* PoO₂ in Fm-3m, +1% (001) biaxial strain: HISS+SOC computed E_gap 2.15 eV
* Mg₂CdZn₂O₅ in R3m: BEEF-vdW computed E_gap 0.78 eV
* Nb6Cu3Ag in Amm2: HSE computed E_gap 0.00 eV
* FeGa₃ in P4₂/mnm: r²SCAN computed E_gap 0.61 eV
* Li₂PbGeS₃Se in Cm, -2% (010) biaxial strain: DFT-LDA computed E_gap 1.84 eV
* ordered Sn₀.₁₂₅Si₀.₈₇₅ in P3m1: HSE (remark: doubtful) computed E_gap 0.23 eV
* ordered GaSe₀.₇₅S₁.₂₅ in P1, -1.2% (001) biaxial strain: DD-RSH-CAM computed E_gap 2.18 eV
* ScIn₃Se₆ in R3: WC computed E_gap 0.46 eV
* Cs₂ZnGeTe₄ in I-42m, cell parameters taken from Cs₂ZnSnTe₄: GW (G₀W₀@PBE) computed E_gap 1.87 eV
* Co3Ir in P-6m2: r²SCAN computed E_gap 0.00 eV
* SnS₂ in Pna2₁: LDA (VWN) computed E_gap 1.64 eV; vs experiment: SnS2 (2H, P-3m1): band gap 2.2 eV (indirect)
* BaAl₂Se₄ in Cccm, cell parameters taken from BaAl₂S₄: DD-RSH-CAM computed E_gap 4.32 eV
* ZrGeO₄ in Cmmm, -3% (001) biaxial strain: WC computed E_gap 1.45 eV
* Ca₄Mg₂SSe₅ in C2/m: GGA-PBEsol computed E_gap 2.15 eV
* Sn4CdPbS2Te4 in Cm: DFT-LDA computed E_gap 0.24 eV
* PtNO₂F₆ in Cmmm: HSE06+D3(BJ) (remark: doubtful: it relaxed to a cell whose proportions differ from the given one's by over 8%) computed E_gap 1.47 eV
* PdTe₅ in Cmmm, under an applied pressure of 1.5 GPa: HSE computed E_gap 0.00 eV
* ordered Si₀.₅Ge₀.₅ in P4₃22, uniaxial ε_[001] = +2.4%, ε⊥ = 0: GFN1-xTB (tight binding) computed E_gap 0.29 eV; vs experiment: Si0.5Ge0.5 (alloy, amorphous): optical gap 1.45 eV (film, hydrogenated a-Si,Ge:H, about 50 at.% Ge, glow discharge, Tauc plot)
* Ga₃Al₂P₂Sb₃ in R3m, +4.5% shear deformation between [11-20] and [1-100]: HSE computed E_gap 0.47 eV
* ringwoodite (Mg₂SiO₄): SCAN+rVV10 computed E_gap 6.01 eV; vs experiment: Mg2SiO4 (forsterite, Pnma): band gap 8.8 eV (298 K, approximate value)
* BiSeO in I4/mmm, at 6 GPa: WC computed E_gap 0.22 eV
* Pd5Al in C2/m: HSE computed E_gap 0.00 eV
* ZnAsTe in Pmn2₁: GGA-PBEsol computed E_gap 0.00 eV
* ZnN6 in C2, -1.6% biaxial strain in the (001) plane: GGA-PBEsol computed E_gap 3.38 eV
* MoF₅ in C2/c: HSE computed E_gap 2.03 eV
* delafossite CuAlO₂ in R-3m, -3% (11-20) biaxial strain: mTASK computed E_gap 2.96 eV
* LiAgRuH6 in P-6m2, on the lattice of LiInRuH6: HSEsol+SOC computed E_gap 0.00 eV
* TaRhGe in F-43m: PBEsol+DMFT computed E_gap 1.17 eV
* IrRh in Pmmn: GGA-PBEsol computed E_gap 0.00 eV
* TaZrCN in P6₃mc: MS1 computed E_gap 0.00 eV
* Rb2CdSnCl6 in R-3: GGA-PBEsol computed E_gap 1.95 eV
* Cr₂Ga in I4/mmm: HSE computed E_gap 0.00 eV